Calculated properties

When Rb2KYF6 (Fm-3m) is calculated with r2SCAN shifted to the HSE06 gap, the long-wavelength index of refraction is 1.41, the electronic contribution to the dielectric constant is 1.99, the RI at 589 nm is 1.42, the reciprocal dispersive power is 95, the direct absorption edge (α = 1 μm⁻¹) is 8.32 eV and the calculated onset energy in excess of the band gap E_g is 0.08 eV.
When InSnF5 (Immm) is calculated with r2SCAN shifted to the HSE06 gap, the long-wavelength index of refraction is 1.62, the electronic contribution to the dielectric constant is 2.64, the RI at 589 nm is 1.66, the long-wavelength refractive-index anisotropy is 0.027, the birefringence at 589 nm is 0.032 and the reciprocal dispersive power is 24.
When CsTlCuCl4 (P2_1/m) is calculated with r2SCAN+rVV10 shifted to the HSE06 gap, the long-wavelength index of refraction is 1.88, the electronic contribution to the dielectric constant is 3.55, the RI at 589 nm is 2.14, the long-wavelength refractive-index anisotropy is 0.055, the birefringence at 589 nm is 0.461 and the direct absorption edge (α = 1 μm⁻¹) is 2.03 eV.
When CaBe(PO4)F (P21/c) is calculated with r2SCAN shifted to the HSE06 gap, the long-wavelength index of refraction is 1.59, the electronic contribution to the dielectric constant is 2.52, the RI at 589 nm is 1.60, the long-wavelength refractive-index anisotropy is 0.009, the birefringence at 589 nm is 0.010 and the reciprocal dispersive power is 91. In the lab, CaBe(PO4)F (P21/c) shows a refractive index of 1.556 (herderite, at 589 nm, least principal value).
We ran r2SCAN shifted to the HSE06 gap on Al7BN8 (Cm) and found that its long-wavelength index of refraction is 2.02, its electronic contribution to the dielectric constant is 4.10, its RI at 589 nm is 2.06, its long-wavelength refractive-index anisotropy is 0.029, its birefringence at 589 nm is 0.032 and its reciprocal dispersive power is 44.
We ran r2SCAN shifted to the HSE06 gap on InCm2SbO7 (Imma) and found that its long-wavelength index of refraction is 2.03, its electronic contribution to the dielectric constant is 4.11, its RI at 589 nm is 2.07, its long-wavelength refractive-index anisotropy is 0.003, its birefringence at 589 nm is 0.003 and its reciprocal dispersive power is 35.
When Na2Tl3InBr6 (C2/m) is calculated with r2SCAN+rVV10 shifted to the HSE06 gap, the long-wavelength index of refraction is 2.12, the electronic contribution to the dielectric constant is 4.50, the RI at 589 nm is 2.26, the long-wavelength refractive-index anisotropy is 0.033, the birefringence at 589 nm is 0.044 and the direct absorption edge (α = 1 μm⁻¹) is 2.55 eV.
When LaNdCu2O2S2 (P4mm) is calculated with r2SCAN shifted to the HSE06 gap, the long-wavelength index of refraction is 2.49, the electronic contribution to the dielectric constant is 6.21, the RI at 589 nm is 2.63, the long-wavelength refractive-index anisotropy is 0.115, the birefringence at 589 nm is 0.156 and the reciprocal dispersive power is 12.